Simulation summary

formula, space group, system, method, remark, result
monoclinic Gd2Os, P2_1/m, -, r2SCAN+rVV10, -, max. atomic moment 7.15 μB; volume magnetization μ0M 2.36 T; spin polarization ratio at the Fermi energy (absolute value) 26 %; magnetic energy difference ΔE = E_other − EFM (lowest-energy other order) 6 meV per magnetic atom
tetragonal Li2InAlTe4, I-4, (1 1 0) surface plane, the study of adsorption in HSE06+D4 (starting from r2SCAN's structures), -, CO adsorption energy (HSE06+D4) -0.51 eV
cubic Rh3Ge7, Im-3m, (3 2 1) surface plane, r²SCAN, -, γ_surf 0.92 J/m^2
triclinic Na4Bi2O5, P-1, -, HSE, -, calculated bandgap 3.28 eV
tetragonal Ag2HgSnS4, I-42m, (0 0 1) surface plane, r²SCAN, -, ionization potential 5.49 eV
tetragonal Ag2BeSiS4, I-4, -, HSE06+D3, -, calculated bandgap 3.43 eV
monoclinic Nd2Rh4In3, C2/m, -, r²SCAN, -, calculated density 9.49 g cm⁻³; formation energy ΔEcp relative to the most competing phases 84 meV per atom; DOS at EF 0.42 per eV per atom
monoclinic NdSBr, P2_1/c, -, HSE, 4f levels left out, calculated Eg (direct) 3.56 eV; calculated fundamental gap including spin–orbit effects 3.49 eV